Calculated properties

Task: estimate the HISS+SOC result for the (100) surface of ScZrTaO6 in P42nm (9.6 Å film).
Answer: ionization potential (IP) 9.52 eV

Q: What does DFT-LDA give for the neutral Zr_Ca defect in Ca6ZrSe8 in Fm-3m (30-atom cell) (remark: doubtful)?
A: The M_tot per cell is 0.184 μ_B and the largest atomic spin magnetic moment is 0.137 μ_B.

Task: estimate the HISS result for Ti4Mo(100) surface in I4/m (10.7 Å film).
Answer: calculated band gap 0.00 eV

Q: What does r²SCAN+SOC give for Al substituting for Pb in PbO2 in Pnma (1 in 8)?
A: The electronic density of states near the Fermi level (within about 0.4 eV) is 0.596 states/eV per atom.